DFT results

With LAK on r²SCAN geometries, we obtain for an In atom (neighbours O at 2.06, 2.12, 2.13, 2.24, 2.27 and 2.60 Å; nearest metal Ga at 3.11 Å; 4.0 Å from the defect) at an O vacancy holding one H (charge 0; as H on metal; the missing O was bonded to 2 Ga and 1 Zn; nearest metals Ga at 1.8 Å, Ga at 2.0 Å, Zn at 2.3 Å, In at 3.4 Å and In at 3.9 Å) in reduced-density amorphous InGaZnO4 (ρ = 5.24 g cm⁻³) (remark: a learned potential made the glass; it may ionize in a larger cell; this form is never the stable one in HSE06) a s-orbital spin population in the atom's PAW sphere of 0.002 electrons, an α minus β p-electron population in the atom's PAW sphere of 0.000 electrons and a net spin of d character in the atom's projector augmented-wave sphere of 0.000 electrons.